| Formula | Symmetry | System | Functional | Result |
|---|---|---|---|---|
| InIrB$_2$O$_6$ | R$\bar{3}$, no. 148 | - | r2SCAN | shear modulus 85 GPa; Young's modulus 223 GPa |
| Ti$_8$Li$_3$B$_{18}$ | P$\bar{6}$m2, no. 187 | - | r2SCAN+rVV10 | density 3.68 g/cm³; energy above competing phases 6 meV/atom; cohesive energy 6.40 eV/atom; states at Fermi level 0.10 per eV per atom |
| MgV3O7 | Pnma | neutral V vacancy | r2SCAN+U | change of the net moment by a vacancy 3 μB |
| TaBa$_2$As$_3$ | Pnma, no. 62 | - | an optimally tuned hybrid with spin-orbit coupling | calculated band gap 1.35 eV |